Calculated properties

Crystal, Space group, System, Theory, Cell volume per atom [Å3/atom]
TaMo8, I4/mmm, under 4.5 GPa pressure, EAM (force field), 15.6
HfAuCu4, F-43m, +1% biaxial strain in the (001) plane, r²SCAN, 13.8
ZrIn2, Fddd, -, r²SCAN, 23.0
ZrTiO4, C2, "biaxial ε∥ = +3%, (001) plane", MS-PBEl, 13.5
HfTi2AlC4, Pmmm, -, r²SCAN, 10.7
Y6InBiO2, Fm-3m, -, LDA, 20.5
KAgBiCl6, C2, -, GGA-PBEsol, 30.9
MgSc2Zn, P4mm, -, MACE-MPA-0 (machine-learned potential), 21.2